Relaxed structures from a DFT study of N on O's site near the interface of Al2O3 on GaN(0001)

They can include metastable forms and reference structures, such as a clean host or a free molecule. Learned potentials proposed many of the starting structures, and made any amorphous part.

A periodic cell (Al52Ga75H4N76O78, charge +3), relaxed in r2SCAN:
285
Lattice="11.4785 0 0 -0.4415 11.47 0 -0.3313 -0.3754 23.6772" pbc="T T T"
N 0.789 10.098 0.025
N 8.739 2.459 0.127
N 2.534 4.003 0.094
N 10.946 4.792 0.094
N 7.859 5.5 0.066
N 6.543 0.164 0.247
N 0.344 1.692 0.185
N 4.748 6.265 0.178
N 1.685 7.067 0.239
N 6.965 8.548 0.155
N 3.909 9.375 0.18
N 10.044 7.84 0.273
N 9.153 10.891 0.281
N 5.625 3.223 0.351
Ga 5.151 1.423 0.721
Ga 2.161 2.194 0.706
Ga 10.487 3.017 0.746
Ga 7.416 3.752 0.732
Ga 2.537 10.627 0.723
Ga 4.285 4.501 0.793
Ga 1.211 5.25 0.775
Ga 9.587 6.018 0.784
Ga 6.554 6.753 0.777
Ga 3.478 7.587 0.801
Ga 0.339 8.365 0.807
Ga 5.672 9.818 0.821
Ga 10.964 11.342 0.781
Ga 8.304 0.729 0.851
Ga 8.688 9.084 0.872
N 5.186 1.433 2.718
N 2.115 2.208 2.68
N 10.507 2.979 2.711
N 7.414 3.74 2.737
N 1.224 5.27 2.73
N 9.615 6.025 2.747
N 6.531 6.794 2.744
N 3.437 7.574 2.749
N 2.54 10.632 2.7
N 10.955 11.384 2.732
N 8.291 0.697 2.785
N 4.302 4.505 2.765
N 0.354 8.34 2.753
N 8.724 9.097 2.803
N 5.651 9.859 2.765
Ga 5.643 3.219 3.344
Ga 6.524 0.175 3.381
Ga 3.42 0.935 3.355
Ga 0.355 1.702 3.352
Ga 8.753 2.477 3.381
Ga 2.533 3.983 3.364
Ga 10.942 4.755 3.374
Ga 7.854 5.521 3.372
Ga 4.762 6.295 3.364
Ga 1.671 7.051 3.375
Ga 10.064 7.811 3.375
Ga 6.962 8.575 3.402
Ga 3.868 9.367 3.361
Ga 0.796 10.118 3.386
Ga 9.188 10.885 3.39
N 6.518 0.187 5.33
N 3.421 0.947 5.313
N 0.348 1.705 5.313
N 8.745 2.474 5.336
N 5.643 3.232 5.311
N 2.538 3.993 5.324
N 10.939 4.756 5.331
N 7.848 5.527 5.327
N 4.756 6.3 5.319
N 1.657 7.052 5.327
N 10.057 7.816 5.329
N 6.963 8.595 5.349
N 3.863 9.369 5.316
N 0.782 10.12 5.334
N 9.184 10.889 5.342
Ga 4.309 4.511 5.931
Ga 3.422 7.582 5.937
Ga 11.387 -0.068 5.987
Ga 8.289 0.686 5.969
Ga 5.182 1.452 5.957
Ga 2.098 2.212 5.982
Ga 10.515 2.976 5.985
Ga 7.411 3.745 5.957
Ga 1.218 5.271 5.979
Ga 9.617 6.036 5.966
Ga 6.525 6.808 5.955
Ga 0.336 8.338 5.969
Ga 8.743 9.102 5.969
Ga 5.628 9.874 5.962
Ga 2.539 10.639 5.973
N -0.078 -0.076 7.94
N 8.291 0.67 7.92
N 5.178 1.452 7.903
N 2.1 2.211 7.939
N 10.528 2.959 7.943
N 7.425 3.74 7.903
N 4.317 4.52 7.877
N 1.217 5.262 7.94
N 9.613 6.026 7.911
N 6.537 6.815 7.901
N 3.422 7.581 7.879
N 0.339 8.331 7.915
N 8.761 9.097 7.916
N 5.629 9.882 7.909
N 2.536 10.644 7.918
Ga 8.754 2.449 8.548
Ga 5.645 3.237 8.506
Ga 4.756 6.314 8.489
Ga 1.665 7.063 8.543
Ga 6.982 8.617 8.525
Ga 3.856 9.362 8.539
Ga 6.513 0.197 8.568
Ga 3.423 0.943 8.603
Ga 2.572 3.989 8.558
Ga 10.915 4.755 8.592
Ga 7.852 5.529 8.561
Ga 10.066 7.794 8.582
Ga 0.788 10.1 8.598
Ga 9.201 10.879 8.582
Ga 0.36 1.677 8.651
N 5.651 3.257 10.42
N 4.773 6.336 10.414
N 6.988 8.658 10.45
N 6.485 0.229 10.517
N 8.767 2.438 10.479
N 2.609 4.001 10.508
N 7.826 5.536 10.509
N 1.664 7.051 10.481
N 10.062 7.764 10.523
N 3.835 9.366 10.468
N 0.798 10.058 10.543
N 9.222 10.881 10.522
N 3.397 0.95 10.554
N 0.367 1.651 10.638
N 10.888 4.755 10.556
Ga 7.418 3.722 11.038
Ga 1.225 5.249 11.026
Ga 4.386 4.566 11.087
Ga 6.509 6.857 11.08
Ga 3.435 7.589 11.12
Ga 8.765 9.111 11.119
Ga 5.616 9.893 11.079
Ga 8.282 0.666 11.18
Ga 5.15 1.528 11.178
Ga 10.502 2.947 11.173
Ga 0.327 8.287 11.201
Ga 2.525 10.629 11.208
Ga -0.073 -0.173 11.316
Ga 2.127 2.258 11.269
Ga 9.55 6.035 11.298
H 8.328 0.542 12.713
O 7.403 3.32 12.843
O 6.514 7.344 12.834
O 4.844 1.962 12.939
O 4.937 4.762 12.863
O 1.2 5.253 12.864
O 9.057 8.908 12.927
O 5.242 9.846 12.87
N 3.48 7.248 12.965
O 1.863 2.641 13.075
O 10.458 3.088 13.069
O 9.02 6.125 13.108
O 0.379 8.017 13.086
O -0.273 10.746 13.09
O 2.537 10.836 13.079
Al 1.658 6.854 13.547
Al 5.728 3.31 13.658
Al 8.086 7.626 13.696
Al 5.18 8.222 13.835
Al 8.824 2.902 13.854
Al 0.517 3.865 13.886
Al 4.136 10.791 13.933
Al 4.039 5.739 14.13
Al 10.575 9.172 14.077
Al 1.112 11.185 14.303
Al 2.799 2.507 14.592
O 8.648 1.334 14.704
O 6.924 8.608 14.849
O 4.021 3.901 14.945
O -0.339 5.109 14.904
Al 9.417 5.721 14.87
O 5.538 0.382 14.957
O 2.424 6.144 14.983
O 4.138 9.319 14.967
O 5.102 6.782 15.067
O 9.7 7.624 15.087
O 0.386 0.809 15.168
O 3.037 0.806 15.173
O 6.555 2.978 15.222
O 8.917 4.006 15.158
O 0.731 9.677 15.243
O 9.431 10.226 15.192
Al 10.116 0.48 15.367
O 1.347 3.18 15.436
Al 7.007 1.163 15.545
O 7.558 5.98 15.545
Al 7.943 9.626 15.922
Al 6.507 7.303 16.129
Al 7.464 4.255 16.226
Al 4.493 0.814 16.43
O 7.273 11.109 16.527
Al 0.558 1.977 16.616
Al 4.338 4.046 16.707
Al -0.226 5.007 16.651
Al 2.271 6.452 16.685
Al 3.996 9.104 16.679
O 10.281 1.388 16.861
O 2.481 8.198 16.925
Al 0.954 9.213 16.922
O 9.665 5.815 16.978
Al 9.635 7.604 16.999
O 3.8 2.407 17.118
O 7.97 8.258 17.067
O 6.109 1.409 17.158
O 0.654 6.352 17.226
O 5.927 4.647 17.27
O 5.295 8.039 17.341
O 10.76 8.922 17.439
O 3.926 10.742 17.414
O 3.23 5.215 17.513
O -0.126 3.496 17.554
O 8.448 3.815 17.767
Al 7.139 0.372 18.043
Al 9.549 2.473 18.029
O 1.521 1.391 18.083
O 1.563 9.915 18.509
Al 3.109 2.271 18.734
Al 9.035 5.368 18.693
O 8.446 1.215 18.777
O 9.696 7.236 19.018
Al 5.901 4.722 19.063
Al 5.064 7.698 19.067
Al 10.235 9.284 19.129
Al 1.491 -0.004 19.248
O 5.875 10.812 19.219
Al 4.058 10.679 19.318
O -0.657 11.017 19.34
Al 0.265 3.459 19.419
O 2.1 3.644 19.351
Al 2.942 5.295 19.405
O 3.743 8.834 19.425
O 8.65 10.136 19.361
O 10.541 2.171 19.532
O 4.809 3.335 19.477
O 10.649 4.931 19.527
O 4.671 6.032 19.466
O 3.393 0.672 19.586
O 1.723 6.641 19.553
Al 9.817 0.496 19.678
O 7.499 5.22 19.705
Al 1.944 8.453 19.655
Al -0.171 6.659 19.771
O 6.491 8.112 19.941
Al 7.075 9.719 19.87
O 0.121 8.511 20.066
O 1.587 -0.227 21.153
Al 5.198 2.966 21.184
O 0.542 3.603 21.336
O 3.065 5.096 21.306
O 3.981 10.647 21.307
O 9.264 0.633 21.419
O 6.637 2.068 21.453
O 2.037 8.694 21.475
O 3.522 2.328 21.611
O 8.918 3.843 21.585
O 5.777 4.696 21.588
Al 7.573 5.115 21.634
O 10.8 6.333 21.55
O 7.211 9.766 21.648
Al 3.201 0.486 21.662
O 8.003 6.899 21.737
O 10.012 9.268 21.725
Al 0.469 9.612 21.74
O 4.825 7.636 21.759
Al 8.306 2.128 21.907
Al 2.247 3.629 21.875
Al 10.59 4.531 21.855
Al 6.625 8.067 21.874
Al 4.481 5.884 21.977
Al 3.67 9.022 21.988
Al 9.627 7.522 22.109
Al 8.745 10.476 22.132
H 0.003 1.299 22.84
H 6.231 -0.227 22.901
H 1.344 6.721 22.895
N 3.101 0.52 23.659

A periodic cell (Al52Ga75H4N76O78, charge +3), relaxed in r2SCAN:
285
Lattice="11.4785 0 0 -0.4415 11.47 0 -0.3313 -0.3754 23.6772" pbc="T T T"
N 7.862 5.509 0.044
N 0.796 10.101 0.036
N 8.738 2.471 0.109
N 2.528 4.015 0.084
N 10.954 4.8 0.109
N 6.539 0.184 0.232
N 0.337 1.7 0.186
N 4.754 6.273 0.157
N 1.688 7.074 0.247
N 6.966 8.564 0.154
N 3.908 9.377 0.182
N 10.046 7.846 0.295
N 9.153 10.902 0.286
Ga 5.157 1.497 0.665
Ga 2.159 2.204 0.692
Ga 10.475 3.025 0.749
Ga 7.351 3.751 0.664
Ga 4.311 4.484 0.741
Ga 2.544 10.639 0.731
Ga 8.299 0.747 0.841
Ga 1.222 5.256 0.786
Ga 9.579 6.018 0.789
Ga 6.554 6.763 0.762
Ga 3.485 7.585 0.801
Ga 0.344 8.372 0.82
Ga 5.668 9.84 0.816
Ga 10.966 11.35 0.785
Ga 8.684 9.098 0.878
N 5.19 1.449 2.667
N 2.118 2.209 2.671
N 10.509 2.981 2.712
N 7.401 3.738 2.677
N 4.312 4.499 2.711
N 1.234 5.271 2.737
N 9.618 6.022 2.749
N 6.534 6.795 2.731
N 3.443 7.569 2.748
N 2.546 10.629 2.705
N 10.96 11.383 2.735
N 8.292 0.7 2.775
N 0.361 8.338 2.763
N 8.727 9.099 2.808
N 5.654 9.862 2.761
Ga 3.439 0.939 3.338
Ga 5.649 3.22 3.33
Ga 6.515 0.19 3.364
Ga 0.361 1.703 3.353
Ga 8.739 2.49 3.363
Ga 2.557 3.979 3.354
Ga 10.951 4.753 3.378
Ga 7.85 5.504 3.355
Ga 4.77 6.278 3.354
Ga 1.68 7.049 3.386
Ga 10.067 7.808 3.381
Ga 6.964 8.572 3.402
Ga 3.877 9.361 3.366
Ga 0.803 10.118 3.395
Ga 9.189 10.89 3.391
N 6.524 0.184 5.315
N 3.43 0.941 5.3
N 0.357 1.698 5.313
N 8.75 2.473 5.32
N 5.647 3.231 5.296
N 2.549 3.988 5.318
N 10.95 4.753 5.332
N 7.853 5.525 5.312
N 4.763 6.297 5.313
N 1.668 7.047 5.338
N 10.067 7.812 5.332
N 6.97 8.589 5.35
N 3.871 9.362 5.322
N 0.791 10.113 5.34
N 9.194 10.885 5.341
Ga 5.189 1.452 5.949
Ga 7.414 3.743 5.946
Ga 4.318 4.51 5.931
Ga 3.432 7.576 5.95
Ga -0.082 -0.074 5.993
Ga 8.293 0.686 5.958
Ga 2.11 2.208 5.977
Ga 10.517 2.969 5.977
Ga 1.228 5.264 5.985
Ga 9.618 6.031 5.963
Ga 6.53 6.8 5.954
Ga 0.344 8.332 5.982
Ga 8.75 9.098 5.973
Ga 5.636 9.876 5.963
Ga 2.547 10.639 5.976
N -0.061 -0.092 7.946
N 8.304 0.66 7.907
N 5.187 1.446 7.894
N 2.114 2.204 7.935
N 10.539 2.949 7.934
N 7.434 3.734 7.891
N 4.328 4.522 7.888
N 9.621 6.02 7.909
N 6.541 6.809 7.911
N 3.428 7.578 7.902
N 0.348 8.321 7.93
N 8.772 9.087 7.919
N 5.638 9.875 7.909
N 2.541 10.635 7.923
N 1.228 5.255 7.95
Ga 8.761 2.439 8.53
Ga 5.659 3.228 8.497
Ga 4.763 6.316 8.493
Ga 6.992 8.613 8.525
Ga 3.868 9.368 8.546
Ga 6.527 0.193 8.56
Ga 3.436 0.933 8.597
Ga 0.372 1.667 8.639
Ga 2.583 3.978 8.557
Ga 10.92 4.745 8.582
Ga 7.864 5.519 8.554
Ga 1.668 7.054 8.557
Ga 10.075 7.785 8.59
Ga 0.801 10.084 8.62
Ga 9.21 10.874 8.58
N 5.67 3.243 10.413
N 6.507 0.22 10.506
N 8.774 2.426 10.458
N 2.627 3.982 10.516
N 10.896 4.738 10.55
N 7.842 5.519 10.507
N 4.796 6.328 10.47
N 1.668 7.031 10.521
N 10.075 7.747 10.537
N 7.007 8.647 10.451
N 3.851 9.373 10.483
N 9.24 10.875 10.519
N 3.417 0.935 10.551
N 0.381 1.636 10.63
N 0.817 10.023 10.579
Ga 7.439 3.703 11.021
Ga 1.24 5.22 11.015
Ga 10.501 2.922 11.134
Ga 4.408 4.53 11.084
Ga 6.559 6.853 11.085
Ga 3.411 7.607 11.086
Ga 8.785 9.108 11.109
Ga 5.644 9.89 11.072
Ga 8.3 0.656 11.179
Ga 5.176 1.507 11.163
Ga 2.146 2.226 11.244
Ga 2.544 10.629 11.225
Ga 9.558 6.013 11.29
Ga 0.33 8.251 11.258
Ga -0.497 11.281 11.308
H 8.357 0.576 12.71
O 7.439 3.322 12.84
O 1.128 5.068 12.841
N 3.939 7.213 12.843
O 6.621 7.314 12.849
O 4.889 1.939 12.932
O 4.958 4.713 12.867
O 9.087 8.958 12.927
O 5.367 9.876 12.881
O 1.876 2.52 13.078
O 10.442 2.997 13.061
O 9.067 6.115 13.131
O -0.226 10.739 13.091
O 2.596 10.835 13.112
O 0.249 7.891 13.157
Al 5.783 3.277 13.635
Al 8.185 7.653 13.698
Al 0.506 3.641 13.798
Al 8.818 2.87 13.875
Al 0.842 6.415 13.947
Al 5.341 8.246 13.856
Al 4.218 10.775 13.919
Al 4.074 5.729 14.095
Al 10.589 9.232 14.079
Al 1.148 11.207 14.317
Al 2.81 2.525 14.612
O 8.644 1.319 14.747
O -0.287 5.234 14.804
O 2.437 6.301 14.764
Al 9.349 5.712 14.931
O 6.968 8.573 14.87
O 5.518 0.4 14.988
O 3.982 3.932 14.971
O 4.235 9.303 14.95
O 5.116 6.742 15.113
O 9.662 7.616 15.095
O 0.394 0.829 15.162
O 3.014 0.855 15.236
O 6.575 2.978 15.219
O 8.982 3.98 15.182
O 0.73 9.689 15.235
O 9.44 10.235 15.218
Al 10.131 0.49 15.392
O 1.306 3.214 15.396
Al 7.006 1.141 15.57
O 7.563 5.92 15.631
Al 7.961 9.614 15.956
Al 6.524 7.271 16.17
Al 7.46 4.207 16.283
Al 4.484 0.851 16.469
Al 2.404 6.541 16.533
Al 0.595 1.981 16.646
Al -0.143 5.031 16.614
O 7.252 11.08 16.55
Al 4.351 4.069 16.732
Al 4.07 9.15 16.671
O 10.314 1.414 16.869
O 9.745 5.803 16.946
O 0.734 6.472 16.895
O 2.56 8.256 16.874
Al 0.982 9.184 16.9
Al 9.653 7.594 17.028
O 7.987 8.24 17.089
O 6.132 1.428 17.173
O 3.824 2.443 17.19
O 5.936 4.581 17.366
O 3.23 5.281 17.445
O 5.328 8.052 17.355
O 10.779 8.917 17.426
O 3.958 10.762 17.426
O -0.058 3.54 17.531
O 8.488 3.818 17.772
Al 9.556 2.467 18.037
Al 7.14 0.375 18.067
O 1.539 1.424 18.104
O 1.559 9.901 18.491
Al 9.063 5.359 18.69
O 8.475 1.2 18.766
Al 3.263 2.339 18.883
O 9.711 7.215 18.981
Al 5.068 7.693 19.075
Al 10.274 9.334 19.102
Al 1.528 0.015 19.22
Al 5.89 4.658 19.2
O 5.893 10.802 19.235
O 2.122 3.696 19.336
Al 4.079 10.675 19.343
O -0.633 11.05 19.298
Al 0.298 3.475 19.402
Al 2.915 5.343 19.382
O 3.742 8.832 19.426
O 8.68 10.133 19.364
O 10.553 2.201 19.52
O 10.691 4.957 19.494
O 4.646 6.029 19.459
O 1.662 6.665 19.462
O 3.4 0.643 19.583
O 4.792 3.285 19.634
Al 1.935 8.469 19.647
Al 9.848 0.512 19.681
O 7.536 5.221 19.703
Al -0.197 6.681 19.816
O 6.5 8.109 19.942
Al 7.103 9.708 19.866
O 0.103 8.53 20.077
O 1.578 -0.249 21.14
O 0.537 3.619 21.322
O 3.031 5.149 21.307
O 3.973 10.647 21.319
O 9.314 0.642 21.419
O 6.714 2.083 21.352
Al 5.223 2.946 21.506
O 5.804 4.769 21.526
O 2.032 8.672 21.471
O 3.416 2.304 21.574
O 8.95 3.866 21.585
Al 7.601 5.141 21.624
O 10.791 6.343 21.566
O 7.229 9.775 21.641
Al 3.17 0.481 21.661
O 8.019 6.929 21.734
Al 0.469 9.612 21.749
O 4.829 7.659 21.751
O 10.024 9.28 21.756
Al 8.338 2.143 21.883
Al 2.236 3.65 21.86
Al 10.603 4.536 21.879
Al 6.63 8.081 21.875
Al 4.479 5.908 21.951
Al 3.662 9.024 21.99
Al 9.628 7.542 22.137
Al 8.756 10.49 22.136
H -0.012 1.304 22.84
H 6.24 -0.217 22.886
H 1.35 6.725 22.903
N 3.094 0.522 23.655
N 5.264 2.875 23.66

A periodic cell (Al52Ga75H4N76O78, net moment 1 μB), relaxed in r2SCAN:
285
Lattice="11.4785 0 0 -0.4415 11.47 0 -0.3313 -0.3754 23.6772" pbc="T T T"
N 7.853 5.495 0.039
N 0.79 10.086 0.043
N 8.733 2.456 0.115
N 2.521 4.008 0.063
N 10.945 4.784 0.124
N 6.531 0.171 0.231
N 0.328 1.688 0.189
N 4.741 6.262 0.175
N 6.955 8.553 0.153
N 3.895 9.361 0.183
N 1.675 7.061 0.254
N 10.033 7.832 0.305
N 9.146 10.893 0.29
Ga 5.149 1.482 0.666
Ga 2.151 2.199 0.692
Ga 7.346 3.737 0.674
Ga 4.303 4.464 0.747
Ga 2.539 10.625 0.742
Ga 10.468 3.009 0.77
Ga 1.219 5.239 0.795
Ga 9.567 6.001 0.805
Ga 6.549 6.748 0.773
Ga 3.472 7.572 0.819
Ga 0.334 8.356 0.837
Ga 5.657 9.826 0.823
Ga 10.961 11.337 0.798
Ga 8.289 0.732 0.853
Ga 8.673 9.086 0.889
N 5.176 1.441 2.659
N 2.103 2.203 2.666
N 10.493 2.971 2.721
N 7.386 3.728 2.674
N 4.298 4.488 2.711
N 1.219 5.261 2.74
N 6.522 6.785 2.733
N 2.532 10.62 2.708
N 10.946 11.374 2.74
N 8.278 0.692 2.78
N 9.602 6.012 2.756
N 3.428 7.56 2.756
N 0.345 8.328 2.771
N 8.713 9.09 2.811
N 5.639 9.853 2.761
Ga 3.422 0.936 3.335
Ga 5.631 3.214 3.329
Ga 6.497 0.184 3.364
Ga 0.346 1.697 3.355
Ga 8.717 2.485 3.368
Ga 2.54 3.975 3.358
Ga 10.934 4.748 3.386
Ga 7.83 5.497 3.363
Ga 4.754 6.27 3.357
Ga 1.663 7.041 3.393
Ga 10.048 7.801 3.39
Ga 6.946 8.566 3.405
Ga 3.86 9.355 3.369
Ga 0.787 10.11 3.4
Ga 9.171 10.883 3.396
N 6.508 0.178 5.314
N 3.412 0.933 5.296
N 0.337 1.688 5.314
N 8.73 2.469 5.325
N 5.633 3.222 5.292
N 2.531 3.98 5.32
N 10.932 4.746 5.341
N 7.836 5.512 5.317
N 4.749 6.285 5.312
N 1.653 7.037 5.342
N 10.05 7.802 5.342
N 6.956 8.58 5.348
N 3.855 9.351 5.321
N 0.772 10.1 5.344
N 9.176 10.875 5.343
Ga 5.174 1.445 5.937
Ga 4.306 4.496 5.928
Ga 3.422 7.561 5.949
Ga 11.38 -0.089 5.99
Ga 8.283 0.678 5.952
Ga 2.093 2.197 5.97
Ga 10.499 2.958 5.976
Ga 7.395 3.733 5.955
Ga 1.214 5.256 5.986
Ga 9.598 6.019 5.967
Ga 6.519 6.789 5.956
Ga 0.332 8.316 5.986
Ga 8.734 9.087 5.975
Ga 5.624 9.863 5.953
Ga 2.532 10.625 5.966
N -0.088 -0.102 7.947
N 8.294 0.665 7.901
N 5.161 1.448 7.883
N 2.084 2.194 7.932
N 10.509 2.945 7.936
N 7.401 3.732 7.909
N 4.306 4.508 7.877
N 9.59 6.015 7.919
N 6.527 6.807 7.905
N 3.415 7.567 7.899
N 0.33 8.306 7.941
N 8.749 9.084 7.927
N 5.622 9.874 7.899
N 2.516 10.623 7.914
N 1.205 5.254 7.959
Ga 6.511 0.203 8.517
Ga 8.73 2.445 8.539
Ga 5.622 3.224 8.508
Ga 2.561 3.972 8.537
Ga 4.753 6.298 8.498
Ga 6.964 8.61 8.52
Ga 3.849 9.361 8.527
Ga 3.411 0.924 8.57
Ga 0.337 1.661 8.626
Ga 10.889 4.742 8.572
Ga 7.828 5.52 8.568
Ga 1.665 7.053 8.57
Ga 10.047 7.782 8.588
Ga 0.774 10.077 8.609
Ga 9.183 10.871 8.581
N 6.501 0.26 10.448
N 5.618 3.235 10.443
N 4.765 6.318 10.431
N 3.392 0.919 10.525
N 8.736 2.447 10.475
N 2.594 3.97 10.499
N 10.858 4.737 10.542
N 7.794 5.525 10.539
N 10.042 7.746 10.544
N 6.964 8.663 10.461
N 3.837 9.381 10.462
N 9.204 10.872 10.53
N 0.335 1.624 10.626
N 1.683 7.028 10.552
N 0.781 10.012 10.574
Ga 1.21 5.21 10.984
Ga 5.611 9.957 11.013
Ga 5.152 1.483 11.133
Ga 10.469 2.923 11.139
Ga 7.383 3.701 11.06
Ga 4.37 4.547 11.07
Ga 6.496 6.87 11.084
Ga 3.463 7.598 11.107
Ga 8.75 9.101 11.114
Ga 8.274 0.665 11.175
Ga 2.113 2.203 11.187
Ga 0.315 8.228 11.242
Ga 2.517 10.606 11.197
Ga 9.524 6.009 11.283
Ga -0.527 11.257 11.307
H 8.302 0.604 12.708
O 1.044 5.008 12.801
O 5.356 10.225 12.826
O 7.317 3.289 12.872
O 4.833 4.69 12.916
O 6.54 7.396 12.871
N 4.025 7.529 12.919
O 9.013 8.932 12.948
O 4.862 1.715 12.974
O 1.864 2.452 13.026
O 10.402 2.982 13.083
O 9.023 6.097 13.147
O 0.191 7.822 13.134
O -0.294 10.68 13.109
O 2.515 10.829 13.07
Al 8.121 7.614 13.71
Al 5.348 8.671 13.719
Al 5.621 3.191 13.75
Al 0.517 3.578 13.774
Al 8.741 2.883 13.896
Al 0.849 6.368 13.907
Al 4.133 11.189 13.901
Al 4.134 5.985 13.951
Al 10.531 9.162 14.088
Al 1.113 11.033 14.31
Al 2.821 2.359 14.534
O 2.461 6.163 14.629
O 8.694 1.318 14.776
O -0.243 5.238 14.845
Al 9.392 5.719 14.935
O 6.862 8.584 14.894
O 4.295 9.546 14.92
O 4.134 3.509 14.971
O 5.616 0.504 15.093
O 9.599 7.619 15.098
O 0.48 0.71 15.241
O 3.157 0.703 15.155
O 6.677 2.972 15.238
O 8.972 4.023 15.174
O 0.678 9.502 15.203
O 9.408 10.233 15.242
O 1.364 3.109 15.329
Al 10.189 0.486 15.398
O 4.859 6.495 15.473
Al 7.094 1.191 15.654
O 7.533 5.962 15.658
Al 7.917 9.622 15.964
Al 6.408 7.256 16.174
Al 7.464 4.234 16.284
Al 2.723 6.559 16.342
Al 4.573 0.892 16.539
Al 0.008 5.215 16.644
Al 4.138 9.281 16.62
O 7.268 11.089 16.611
Al 0.657 2.024 16.655
Al 4.356 3.999 16.689
O 0.908 6.736 16.689
O 10.357 1.557 16.805
O 2.739 8.264 16.77
Al 0.978 8.786 16.818
O 9.835 5.845 16.952
Al 9.562 7.605 17.041
O 7.932 8.26 17.099
O 6.214 1.493 17.27
O 3.84 2.394 17.279
O 5.936 4.516 17.378
O 3.169 5.187 17.39
O 5.355 8.165 17.37
O 10.746 8.853 17.42
O 0.169 3.687 17.509
O 4.025 10.817 17.498
O 8.529 3.855 17.761
Al 9.527 2.465 18.034
Al 7.156 0.365 18.127
O 1.554 1.402 18.105
O 1.529 9.765 18.423
Al 9.073 5.364 18.712
O 8.522 1.183 18.773
Al 3.302 2.318 18.965
O 9.657 7.184 19.012
Al 1.572 -0.066 19.133
Al 5.058 7.706 19.06
Al 10.309 9.351 19.072
Al 5.884 4.638 19.2
O -0.608 11.056 19.245
Al 2.908 5.338 19.336
O 5.931 10.789 19.297
Al 0.332 3.505 19.377
O 2.159 3.674 19.397
O 4.632 6.025 19.369
O 1.621 6.642 19.418
O 8.712 10.123 19.37
Al 4.115 10.657 19.396
O 10.588 2.227 19.46
O 10.699 4.963 19.484
O 3.737 8.825 19.466
O 3.396 0.59 19.598
Al 1.922 8.445 19.647
Al 9.901 0.524 19.691
O 4.817 3.261 19.677
O 7.532 5.195 19.71
Al -0.235 6.68 19.851
O 6.493 8.083 19.944
Al 7.145 9.66 19.866
O 0.078 8.51 20.088
O 1.577 -0.31 21.113
O 6.732 2.077 21.346
O 0.529 3.626 21.313
O 3.033 5.166 21.29
O 3.973 10.625 21.345
O 9.348 0.641 21.416
Al 5.236 2.933 21.547
O 5.792 4.778 21.525
O 2.019 8.624 21.474
O 3.402 2.28 21.551
O 8.956 3.853 21.583
Al 7.593 5.13 21.647
O 10.773 6.327 21.584
O 7.254 9.748 21.637
Al 3.145 0.453 21.672
O 8.014 6.918 21.733
O 4.824 7.637 21.748
Al 2.236 3.652 21.836
O 10.027 9.269 21.774
Al 0.466 9.584 21.772
Al 8.344 2.134 21.907
Al 10.601 4.519 21.916
Al 6.623 8.066 21.893
Al 4.466 5.897 21.993
Al 3.649 8.994 22
Al 8.766 10.484 22.148
Al 9.614 7.535 22.16
H -0.029 1.294 22.845
H 6.235 -0.234 22.887
H 1.342 6.716 22.911
N 3.079 0.51 23.649
N 5.254 2.864 23.646
